Computed values

## Sc$_{3}$Se$_{2}$S (Immm)
r²SCAN results
longest Se bond length in the first coordination shell: 2.840 Å

## InAu2Sb (Pm), +1.5% uniaxial strain along [010]
GGA-PBEsol results
remark: without LO-TO splitting
top zone-centre optical mode: 141 cm⁻¹